DFT results

In3GaSe4 in Pm, sheet, 2 layers / PBE+D3(BJ) / energy of cleavage: 0.31 J/m^2
ScAgP2S6 in P-31c, two-dimensional (2D) nanosheet, 1 ML / DFT (LDA) / energy of cleavage: 0.22 J/m^2
Hf2ZrSe3Te3 in Cm, two-dimensional (2D) nanosheet, 1 ML / PBE+D3(BJ) / energy of cleavage: 0.44 J/m^2
graphite (C) in P63/mmc, sheet, 1 layer / rVV10 / energy of cleavage: 0.43 J/m^2
WPI in P63mc, sheet, 3 layers / r2SCAN+rVV10 / energy of cleavage: 1.07 J/m^2
CdI2-type magnesium diiodide in P-3m1, two-dimensional (2D) nanosheet, 1 ML / r2SCAN+D3(BJ) / energy of cleavage: 0.19 J/m^2
indium(II) sulfide in R3m, two-dimensional (2D) nanosheet, thickness of 4 layers / PBE+D3(BJ) / energy of cleavage: 0.31 J/m^2
1T-HfSe2 in P-3m1, sheet, 5 layers / DFT (LDA) / energy of cleavage: 0.27 J/m^2
AuHO2 in Pmn21, two-dimensional (2D) nanosheet, 1 ML / rVV10 / energy of cleavage: 0.46 J/m^2
2H-WSSe in P63mc, sheet, 2 layers / PBE+D3(BJ) / energy of cleavage: 0.64 J/m^2
ordered In0.5Ga0.5Se in P63mc, two-dimensional (2D) nanosheet, thickness of 3 layers / PBE+D3(BJ) / energy of cleavage: 0.30 J/m^2
CuSnO2 in P4mm, two-dimensional (2D) nanosheet, 1 ML / PBE+D3 / energy of cleavage: 0.42 J/m^2
Sn2SSe in Amm2, sheet, 1 layer / rev-vdW-DF2 / energy of cleavage: 0.47 J/m^2
ScSbSe2Te in R3m, sheet, 2 layers / optB88-vdW / energy of cleavage: 0.45 J/m^2
AlGaMgS4 in R3m, two-dimensional (2D) nanosheet, 1 ML / SevenNet-l3i5+D3(BJ) (machine-learned potential) / energy of cleavage: 0.58 J/m^2
GST-124 in R3m, two-dimensional (2D) nanosheet, thickness of 2 layers / DFT (LDA) / energy of cleavage: 0.46 J/m^2
Sb2SeTe2 in R3m, two-dimensional (2D) nanosheet, 1 ML / PBE+D3(BJ) / energy of cleavage: 0.49 J/m^2
ZrSnN2Cl2 in C2/m, two-dimensional (2D) nanosheet, thickness of 2 layers / PBE+D3(BJ) / energy of cleavage: 0.26 J/m^2
HfSnSe4 in P2/m, two-dimensional (2D) nanosheet, thickness of 3 layers / PBE+D3(BJ) / energy of cleavage: 0.40 J/m^2
ordered Hf0.75Ti0.25S2 in P-3m1, two-dimensional (2D) nanosheet, 1 ML / PET-OMAD-S+D3(BJ) (machine-learned potential) / energy of cleavage: 0.69 J/m^2
HfSn2S6 in C2/m, two-dimensional (2D) nanosheet, thickness of 2 layers / PET-OMat-S+D3(BJ) (machine-learned potential) / energy of cleavage: 0.35 J/m^2
cadmium dichloride in P-4m2, two-dimensional (2D) nanosheet, thickness of 3 layers / r2SCAN+D3(BJ) (remark: doubtful: the cell may not be fully relaxed) / energy of cleavage: 0.21 J/m^2
Hf2ZrS3Se3 in Cm, two-dimensional (2D) nanosheet, thickness of 2 layers / PBE+D3(BJ) / energy of cleavage: 0.43 J/m^2
ordered ZrSe1.5S0.5 in Cm, two-dimensional (2D) nanosheet, 1 ML / PBE+D3(BJ) / energy of cleavage: 0.43 J/m^2
PbHgSeTe in P63mc, two-dimensional (2D) nanosheet, thickness of 2 layers / PBE+D3(BJ) / energy of cleavage: 0.33 J/m^2
CdI2-type platinum(IV) selenide, two-dimensional (2D) nanosheet, 1 ML / PBE+D3(BJ) / energy of cleavage: 0.65 J/m^2
CdCl2-type CdBr2 in R-3m, sheet, 3 layers / CHGNet 0.3.0+D3(BJ) (machine-learned potential) / energy of cleavage: 0.21 J/m^2
Al2PbGeI2 in P3m1, two-dimensional (2D) nanosheet, thickness of 2 layers / PBE+D3(BJ) (remark: doubtful) / energy of cleavage: 0.36 J/m^2
antimony(III) selenide in Pnma, two-dimensional (2D) nanosheet, thickness of 2 layers / PET-OMAD-S+D3(BJ) (machine-learned potential) / energy of cleavage: 0.85 J/m^2
NbWSe4 in Cm, two-dimensional (2D) nanosheet, 1 ML / PBE+D3(BJ) / energy of cleavage: 0.64 J/m^2
MoSSe in Cm, two-dimensional (2D) nanosheet, thickness of 2 layers / PBE+D3(BJ) / energy of cleavage: 0.55 J/m^2
3R-MoSe2 in R3m, sheet, 4 layers / PET-OMat-S+D3(BJ) (machine-learned potential) / energy of cleavage: 0.54 J/m^2